adsorbate-free Mo (110) facet, Cl atom (bonded to Ta, and to Mo of the surface; one of 2 alike) of intact adsorbed TaCl5, adsorbed at a surface density of 0.89 × 10¹⁴ per cm² by RPBE ΔSCF on r2SCAN+rVV10 geometries (remark: not checked against measurements; at best metastable, as a reacted form is lower) → Cl 2p3/2 binding energy shift relative to Cl bonded to Ta in gas-phase TaCl$_5$ (2.32 Å from its heavy neighbor), with the adsorbate-free surface's work function added -2.09 eV
bare amorphous InGaZnO4, Cl atom (bonded to Zr, and to Ga of the surface) of intact adsorbed ZrCl4, coverage 0.86 per nm² by PBEsol ΔSCF on r2SCAN+rVV10 geometries (remark: not checked against measurements; one small patch, and a learned potential made the glass) → Cl 2p3/2 XPS chemical shift referenced to the Cl atom bonded to Zr in the free ZrCl$_4$ molecule -1.41 eV
(101) surface of α-cristobalite SiO$_2$ bearing 2.4 trimethylsiloxy and 2.4 OH groups per square nanometer, Cl atom (bonded to Si of the surface) of reacted Cl2 (split into CH3Cl (with CH3 from the slab, with no bond to the surface) and Cl (on Si)), adsorbed at a surface density of 0.61 × 10¹⁴ per cm² by HSE06 ΔSCF on r2SCAN+rVV10 geometries (remark: not checked against measurements; one of several forms of this termination; other products may be lower) → Cl 2p3/2 core-level shift with respect to Cl bound to another Cl in gaseous Cl$_2$ -3.52 eV
Al$_2$O$_3$ (amorphous, 7.2 surface F per nm²), Cl atom (bonded to H, and to Al of the surface; donating an H bond to F) of intact adsorbed HCl, adsorbed at a surface density of 0.90 × 10¹⁴ per cm² by r2SCAN ΔSCF on r2SCAN+rVV10 geometries (remark: not checked against measurements; one small patch, and a learned potential made the glass; the surface is metastable, as it has a lower form; a bond of the surface opens) → Cl 2p3/2 XPS chemical shift referenced to the Cl atom bonded to H in the free HCl molecule -0.29 eV, Cl 2p3/2 CLS in the initial-state approximation, relative to Cl bonded to H in isolated HCl molecules 1.26 eV, Cl 2p3/2 BE shift due to final-state effects, referenced to Cl bound to H in HCl vapor -1.55 eV
bare NiSi (010) substrate (Pnma axes, b < a, c), Cl atom (in AlCl2; bonded to Al, and to Ni of the surface) of reacted AlMeCl2 (split into AlCl2 (on Ni and Si) and CH3 (on Si)), adsorbed at a surface density of 0.89 × 10¹⁴ per cm² by PBEsol ΔSCF on r2SCAN+rVV10 geometries (remark: not checked against measurements; the thin slab distorts; the surface is metastable, as it has a lower form; other products may be lower) → core-level Cl 2p3/2 binding-energy shift (relative to Cl bonded to Al in gaseous AlMeCl2, after adding the adsorbate-free surface's work function) -2.58 eV
bare Ru(0001), Cl atom (bonded to Si) of intact adsorbed Si(nPr)Cl3, coverage 0.99 per nm² by r2SCAN ΔSCF on r2SCAN+rVV10 geometries (remark: not checked against measurements; at best metastable, as a reacted form is lower; the hole is probably overscreened in this small cell; a charge-transfer final state, so the main line may lie higher) → core-level Cl 2p3/2 binding-energy shift (relative to Cl bonded to Si in gaseous Si(nPr)Cl3, after adding the adsorbate-free surface's work function) -0.42 eV, final-state (screening) part of the Cl 2p3/2 shift (relative to Cl bonded to Si in gaseous Si(nPr)Cl3, after adding the adsorbate-free surface's work function) -1.74 eV
amorphous HfO$_2$ surface with OH at an areal density of 6.7 nm⁻², Cl atom (in ClOS; bonded to S; accepting an H bond from O) of reacted SOCl2 (split into ClO2S (with O from the slab, on Hf) and Cl (on Hf)), adsorbed at a surface density of 0.84 × 10¹⁴ per cm² by r2SCAN ΔSCF on r2SCAN+rVV10 geometries (remark: not checked against measurements; one small patch, and a learned potential made the glass; other products may be lower) → Cl 2p3/2 XPS chemical shift referenced to the Cl atom bonded to S in the free SOCl$_2$ molecule -3.59 eV, Cl 2p3/2 CLS in the initial-state approximation, relative to Cl bonded to S in isolated SOCl$_2$ molecules -2.21 eV, Cl 2p3/2 BE shift due to final-state effects, referenced to Cl bound to S in SOCl$_2$ vapor -1.38 eV
2×1-reconstructed Si(100) slab with both atoms of every dimer singly F-terminated, Cl atom (in AlCl2; bonded to Al; Cl-Al 2.13 Å) of reacted AlCl3 (split into AlCl2F (with F from the slab, on F) and Cl (on Si)), adsorbed at a surface density of 0.85 × 10¹⁴ per cm² by r2SCAN ΔSCF on r2SCAN+rVV10 geometries (remark: not checked against measurements; other products may be lower) → Cl 2p3/2 XPS chemical shift referenced to the Cl atom bonded to Al in the free AlCl$_3$ molecule -1.54 eV, Cl 2p3/2 CLS in the initial-state approximation, relative to Cl bonded to Al in isolated AlCl$_3$ molecules 0.33 eV, Cl 2p3/2 BE shift due to final-state effects, referenced to Cl bound to Al in AlCl$_3$ vapor -1.87 eV